First-principles data

1. gas-phase dissociation MoCp(OH) → MoCp + OH: r²SCAN-D4//ωB97X-D3(BJ) (remark: not checked against measurements) ΔE_diss(0 K) 5.23 eV
2. otherwise clean Si(001)-(2×1) surface, reaction GeH2* → GeH* + H* (decomposition of an adsorbed fragment; the group's H moves to a surface Si atom that is bonded to its site) bridging neighbouring atoms of two dimers in one row (Si and Si), 2.36 nm² simulation cell: RPBE//r²SCAN+rVV10 (remark: not checked against measurements) reaction energy to the product, at the best site found -0.81 eV
3. substitutional N at the O site in a-InGaZnO with In:Ga:Zn = 5:1:3, site average: HSE06 (remark: a learned potential made the glass; not checked against measurements, and a related check on crystals missed) ε(+/-) − E_v 1.56 eV
4. aqueous-phase ligand exchange between [As(OH)3] and C2H4O2 yielding [As(C2H3O2)(OH)2] + H2O, ligand, in any protonation state: acetate: r²SCAN-D4/SMD//B3LYP-D4 with no outer waters (remark: not checked against measurements, and ωB97M-V/SMD's mean absolute error on binding constants is 8.1 log units) log K_eq at 25 °C -3.1